Calculated properties

Task: estimate the r2SCAN result for the (10-11) face of Ta3C2N [P63/mmc, No. 194].
Answer: E_surf 2.69 J m⁻²

Q: What does r2SCAN give for the (221) face of Ge3SiO8 [Cmmm, No. 65]?
A: The E_surf is 1.39 J m⁻².

Task: estimate the r2SCAN result for the (110) surface of Co7ZnB4 [Pmm2].
Answer: E_surf 2.08 J m⁻²

Q: What does r2SCAN give for the (10-18) face of PdCu5Zn6 [P-3m1, No. 164]?
A: The E_surf is 1.43 J m⁻².

Q: What does r2SCAN+rVV10 give for the (10-14) face of 3R-CaSi2?
A: The E_surf is 1.06 J m⁻².

Task: estimate the r2SCAN+rVV10 result for the (3-1-21) face of LiBe3NOF8 [R3, No. 146].
Answer: E_surf 0.32 J m⁻²

Task: estimate the r2SCAN result for the (121) face of MgCoRhS4 [Imma, No. 74] (no spin).
Answer: E_surf 1.01 J m⁻²

Q: What does r2SCAN give for the (01-11) face of In2TeO6 [P321, No. 150] (remark: may be polar)?
A: The E_surf is 1.27 J m⁻².

Q: What does r2SCAN+rVV10 give for the (100) surface of Mg2Cu2SnGe [P-4m2]?
A: The E_surf is 1.18 J m⁻².

Task: estimate the r2SCAN result for the (11-26) face of Sc4Zr5 [R-3m, No. 166].
Answer: E_surf 1.57 J m⁻²

Q: What does r2SCAN give for the (331) face of FeN [F-43m, No. 216] (remark: may be polar)?
A: The E_surf is 1.75 J m⁻².

Task: estimate the r2SCAN+rVV10 result for the (0001) face of ZrBr2 [P63/mmc, No. 194].
Answer: E_surf 0.15 J m⁻²

Q: What does r2SCAN give for the (111) face of Pb2GeTa4O13 [P1, No. 1]?
A: The E_surf is 0.83 J m⁻².

Task: estimate the r2SCAN result for the (20-1) surface of Na2Ge3P3 [C2/m].
Answer: E_surf 0.39 J m⁻²

Q: What does r2SCAN give for the (111) face of Ag2InGaTe2Se2 [P1, No. 1]?
A: The E_surf is 0.30 J m⁻².

Q: What does r2SCAN give for the (001) surface of Pd4Zn2As [P4/mmm]?
A: The E_surf is 0.90 J m⁻².